First-principles data

Compound	Case	Method	Shortest C–Ru bond length between adsorbate and surface [Å]	max. C-C bond length (adsorbate) [Å]
CH3C(C)CHC(C)CH3 adsorbed on Ru(0001) with an O precoverage of 9.8 nm⁻²	1.02 nm² cell	rev-vdW-DF2	2.00	1.50